Simulation summary

At the HSE06 level, an N vacancy near the interface of Si2N2O on Si(001) (2.6 Å into the amorphous Si2N2O from interface 2, at a site bonded to 3 Si) (remark: one site in one model; the defect moves or rebonds away from this site) shows a net spin moment of the cell at charge +1 of 0.00 Bohr magnetons and a shortest Si···Si separation across the vacancy, charge state +1 of 3.14 Å.

According to HSE06, substitutional chromium on the hafnium site (CrHf) in ordered Hf₀.₅Zr₀.₅O₂ (Pc, #7) (chemically ordered alloy, most stable configuration at every charge state) (remark: the supercell may bias an open shell's anisotropy; not checked against measurements) has a lowest principal value of the force dipole tensor at defect charge q = 0 (positive when it dilates the crystal) of -8.3 eV, a middle principal value of the elastic dipole tensor P_ij at q = 0 (positive = expands the crystal) of -6.3 eV and an elastic dipole tensor, max. principal value (q = 0, > 0 for expansion) of 3.0 eV.